First-principles data

Q: What does PBEsol on HSE06 geometries give for a vacancy of O next to interstitial H in α-quartz GeO2 (P3121) (charge 0, spin 1/2, about C1 symmetry, nucleus: Ge with 3 O at 1.78 to 2.17 Å, 2.78 Å from the atom with the most spin) (remark: this charge is never the stable one; the isotropic part lacks core polarization)?
A: The isotropic ⁷³Ge hyperfine coupling a is -574 MHz and the axial ⁷³Ge hyperfine coupling b (A∥ = a + 2b) is -2.71 MHz.